Calculated properties

Crystal, System, Method, Remark, Infrared intensity per cell for polarization perpendicular to the surface [km/mol]
α-cristobalite SiO2(101) with 4.9 single silanols per nm², "band of the O-H stretch of hydrogen-bonded OH bonded to Si (the higher in wavenumber of 2 such; one mode per cell) at the reacting site after the step O-MoCl4* + H2O → O-MoCl3(OH)* + HCl (earlier: MoCl5 binds at O-H and loses Cl as HCl), 1.6 nm² cell", r²SCAN+rVV10, not checked against measurements; the product may have lower forms, 130